| Crystal | Case | Method | Remark | Result |
|---|---|---|---|---|
| Al(tBu)3 adsorbed on bare Cu(111) | coverage 0.67 per nm², intact | vdW-DF2 | the same calculation in r2SCAN+rVV10 missed its lab check | binding energy to the surface (negative if bound) -0.73 eV |
| Mo(NMe2)4 adsorbed on TiN(111), with a full layer of NH in the places of the next N | coverage 1.08 per nm², intact | r2SCAN+rVV10 | not checked against measurements; an idealized termination | binding energy to the surface (negative if bound) -0.75 eV |
| SiHMe3 adsorbed on amorphous SiO2 with 4.1 Si-CH3 per nm² | coverage 0.69 per nm², intact | ωB97M-V//r2SCAN+rVV10 | not checked against measurements; one small patch, and a learned potential made the glass | binding energy to the surface (negative if bound) -0.52 eV |
| hydroxylated anatase TiO2(001) (4.7 terminal OH per nm²) with adsorbed COS | coverage 0.78 per nm², intact | ωB97M-V//r2SCAN+rVV10 | not checked against measurements; the real surface's reconstruction is left out | binding energy to the surface (negative if bound) -0.44 eV |
| SiH(NMe2)3 adsorbed on Ru(0001), with a full layer of H in fcc hollows | coverage 0.99 per nm², intact | rev-vdW-DF2 | not checked against measurements | binding energy to the surface (negative if bound) -0.66 eV |
| SiBr4 adsorption on OH- and H-covered Si(100)-2×1, one OH and one H per dimer, all OH on the same side of the row | coverage 0.85 per nm², intact | HSE06-D3//r2SCAN+rVV10 | not checked against measurements | binding energy to the surface (negative if bound) -0.62 eV |
| H2O adsorbed on amorphous Si3N4 with 4.3 F and 4.3 NH per nm² | coverage 0.86 per nm², intact | RPBE-D3//r2SCAN+rVV10 | not checked against measurements; one small patch, and a learned potential made the glass; the surface is metastable, as it has a lower form; at best metastable, as a reacted form is lower in r2SCAN+rVV10 | binding energy to the surface (negative if bound) -0.55 eV |
| NO/RuAl(100) (Al-terminated) | - | r2SCAN+rVV10//rev-vdW-DF2 | the same calculation in rev-vdW-DF2 missed its lab check | ΔE_ads (negative for stable adsorption) -3.19 eV; formation energy referenced to gas-phase NH3, H2O and H2 1.27 eV |
| PF3 adsorbed on Rh(111) already carrying 6.0 N adatoms per square nanometre | 1.01 nm² cell | r2SCAN+rVV10//rev-vdW-DF2 | the same calculation in rev-vdW-DF2 missed its lab check on clean surfaces; the layer rearranges into a lower form than its reference; the slab's lower magnetic state isn't used | ΔE_ads (negative for stable adsorption) -2.16 eV; weakening of adsorption relative to the clean surface (positive if weaker) 0.11 eV |
| InMe3 adsorbed on aminated monoclinic HfO2(001), with 3.8 bridging NH2 and 3.8 bridging OH per nm² | coverage 0.95 per nm², intact | RPBE-D3//r2SCAN+rVV10 | not checked against measurements; the surface is metastable, as it has a lower form | binding energy to the surface (negative if bound) -0.94 eV |
| acetylacetone (enol) adsorbed on bare α-MoO3(010) | coverage 0.77 per nm², intact | RPBE-D3//r2SCAN+rVV10 | - | binding energy to the surface (negative if bound) -0.34 eV |
| SiH3CH3 surface species on an WSi2(112) slab (tetragonal, Si-terminated) | - | RPBE//rev-vdW-DF2 | the same calculation in rev-vdW-DF2 missed its lab check | ΔE_ads (negative for stable adsorption) 0.15 eV; formation energy referenced to gas-phase CH4, SiH4 and H2 0.47 eV |
| HfCl4 adsorbed on the hydroxylated α-Al2O3 (0001) surface (15.3 bridging OH nm⁻²) | coverage 0.73 per nm², intact | rev-vdW-DF2//r2SCAN+rVV10 | not checked against measurements | binding energy to the surface (negative if bound) -2.36 eV |
| AlMe2Cl adsorbed on a free monolayer of MoSe2 | coverage 0.66 per nm², intact | ωB97M-V//r2SCAN+rVV10 | not checked against measurements; counts from the monomer, though the vapour can be largely dimers | binding energy to the surface (negative if bound) -0.66 eV |
| adsorbed Al(N(CH3)2)(C2H5)2 on the Al-terminated (110) facet of Al3Ti | - | RPBE//rev-vdW-DF2 | the same calculation in rev-vdW-DF2 missed its lab check; some starts fell apart, so it may be short-lived | ΔE_ads (negative for stable adsorption) -0.44 eV; ΔE_form (ref. Al(s), CH4(g), NH3(g), H2(g)) 4.89 eV |
| CH3NH2 adsorbed on Ni/Si-terminated NiSi(010) (axes b < a < c) | - | r2SCAN+rVV10//rev-vdW-DF2 | the same calculation in rev-vdW-DF2 missed its lab check | ΔE_ads (negative for stable adsorption) -1.64 eV; formation energy referenced to gas-phase CH4, NH3 and H2 -0.49 eV |
| AlH3(N(CH3)3) adsorbed on Mo(110) | - | r2SCAN+rVV10//rev-vdW-DF2 | the same calculation in rev-vdW-DF2 missed its lab check; some starts fell apart, so it may be short-lived | ΔE_ads (negative for stable adsorption) -3.95 eV; ΔE_form (ref. Al(s), CH4(g), NH3(g), H2(g)) -1.03 eV |
| CH3NH2 adsorbed on Si-terminated PtSi(011) (axes b < a < c) | - | optB88-vdW//rev-vdW-DF2 | the same calculation in rev-vdW-DF2 missed its lab check | ΔE_ads (negative for stable adsorption) -1.50 eV; formation energy referenced to gas-phase CH4, NH3 and H2 -0.47 eV |
| AlH3(N(CH3)3) adsorbed on Al/Sc-terminated Al3Sc(111) | - | rev-vdW-DF2 | this method missed its lab check; some starts fell apart, so it may be short-lived | ΔE_ads (negative for stable adsorption) -1.50 eV; ΔE_form (ref. Al(s), CH4(g), NH3(g), H2(g)) 1.10 eV |
| MoOCl4 adsorbed at the bare (110) facet of RuO2 | coverage 0.85 per nm², intact | rev-vdW-DF2 | the same calculation in r2SCAN+rVV10 missed its lab check; at best metastable, as a reacted form is lower in r2SCAN+rVV10 | binding energy to the surface (negative if bound) -2.22 eV |
| CH3CH(CH3)NCCHNC(CH3)CH3 adsorbed on Co/Si-terminated CoSi(100) | - | r2SCAN+rVV10//rev-vdW-DF2 | the same calculation in rev-vdW-DF2 missed its lab check; the slab's lower magnetic state isn't used | ΔE_ads (negative for stable adsorption) -4.07 eV; formation energy referenced to gas-phase CH4, NH3 and H2 7.02 eV |
| HF/fluorinated rutile-SnO2(110) (F_t 4.7 nm⁻², F_br 4.7 nm⁻²) | coverage 0.78 per nm², intact | RPA+rSE@PBEsol//r2SCAN+rVV10 | not checked against measurements; depends on the slab's thickness | binding energy to the surface (negative if bound) -0.43 eV |
| Si2Cl6 on clean W(110) | coverage 0.88 per nm², intact | rev-vdW-DF2 | the same calculation in r2SCAN+rVV10 missed its lab check; at best metastable, as a reacted form is lower in r2SCAN+rVV10 | binding energy to the surface (negative if bound) -0.71 eV |
| WCl6 on clean Ir(111) | coverage 0.98 per nm², intact | rev-vdW-DF2 | the same calculation in r2SCAN+rVV10 missed its lab check; at best metastable, as a reacted form is lower in r2SCAN+rVV10 | binding energy to the surface (negative if bound) -2.59 eV |